Computed values

low-density a-InGaZnO<sub>4</sub> (ρ = 5.53 g/cm³), O atom (bonded to 2 Ga and 1 Zn; 3.17 Å from the defect) at an O vacancy (charge +2; the missing O was bonded to 1 In, 1 Ga and 2 Zn; nearest metals Ga at 2.4 Å, In at 2.5 Å, Zn at 2.5 Å, Zn at 2.8 Å and Ga at 3.2 Å) / LAK on r2SCAN geometries (remark: such values missed their lab check; a learned potential made the glass) / quadrupole coupling C_Q of ¹⁷O 4.76 MHz